## Ga2Ag2S3Te (C2), (001) in-plane biaxial strain of +3%, no out-of-plane cell relaxation
r2SCAN results
remark: without LO-TO splitting
highest-frequency Γ mode without LO–TO splitting: 311 cm⁻¹

## copper chromium diselenide (R3m)
MACE-MPA-0 (machine-learned potential) results
remark: without LO-TO splitting
highest-frequency Γ mode without LO–TO splitting: 247 cm⁻¹

## Ru2YP2 (I4/mmm)
r2SCAN results
remark: without LO-TO splitting
highest-frequency Γ mode without LO–TO splitting: 415 cm⁻¹

## Cd5PbTe6 (R3)
SevenNet-0 (machine-learned potential) results
remark: without LO-TO splitting
highest-frequency Γ mode without LO–TO splitting: 136 cm⁻¹

## SbP3 (R3)
PBEsol results
remark: without LO-TO splitting
highest-frequency Γ mode without LO–TO splitting: 392 cm⁻¹

## MoTa4 (I4/m)
PBEsol results
remark: without LO-TO splitting
highest-frequency Γ mode without LO–TO splitting: 205 cm⁻¹

## HgMgO2 (R-3m), uniaxially strained by +1% along [1-100]
PBEsol results
remark: without LO-TO splitting
highest-frequency Γ mode without LO–TO splitting: 664 cm⁻¹

## titanium digermanide (P6222)
LDA results
remark: without LO-TO splitting
highest-frequency Γ mode without LO–TO splitting: 281 cm⁻¹

## SnMnSr2O6 (I4/m), in the unit cell of Sr2TiSnO6
PBEsol results
remark: without LO-TO splitting
highest-frequency Γ mode without LO–TO splitting: 706 cm⁻¹

## stannite HgCu2GeS4
AM05 results
remark: without LO-TO splitting
highest-frequency Γ mode without LO–TO splitting: 368 cm⁻¹

## TiZr3Se8 (R-3m)
r²SCAN+D3(BJ) results
remark: without LO-TO splitting
highest-frequency Γ mode without LO–TO splitting: 275 cm⁻¹

## AlLa3 (Pm-3m)
PET-OMAD-S (machine-learned potential) results
remark: without LO-TO splitting
highest-frequency Γ mode without LO–TO splitting: 154 cm⁻¹

## InSbS3 (C2/m)
LDA results
remark: without LO-TO splitting
highest-frequency Γ mode without LO–TO splitting: 313 cm⁻¹

## CuAg2Pt3 (P-3m1), uniaxially strained by +1% along [11-20]
r2SCAN results
remark: without LO-TO splitting
highest-frequency Γ mode without LO–TO splitting: 237 cm⁻¹

## Hf5S3Se5Te2 (P3m1), (0001) in-plane biaxial strain of +4.5%, no out-of-plane cell relaxation
rVV10 results
remark: without LO-TO splitting
highest-frequency Γ mode without LO–TO splitting: 268 cm⁻¹

## Ga5Sb3Se3 (Pmm2)
PBEsol results
remark: without LO-TO splitting
highest-frequency Γ mode without LO–TO splitting: 269 cm⁻¹